First-principles data

Within HSE06 hybrid DFT, orthorhombic YBi3O4Se2 (Amm2, #38) ((001) in-plane biaxial strain of -1%) is found to have a computed minimum direct band gap of 2.611 eV.
Sc3Pt2 (P-3m1) was studied in PET-OMat-S (machine-learned potential), where its heat of formation equals -1.06 eV atom⁻¹.